Calculated properties

1. Pca2_1 HfO2 (111) slab in vacuum (10 cation layers), polar direction c, 45 Å² surface cell with 1 H⁺ attached to the negative face and 1 OH⁻ to the positive face: r2SCAN+rVV10 (remark: not checked against measurements) ⟨d(M–OH)⟩ for μ_2-OH on the P− face 2.19 Å, average QTAIM charge of OH with 2 cation neighbors at the surface with negative polarization charge -0.70 e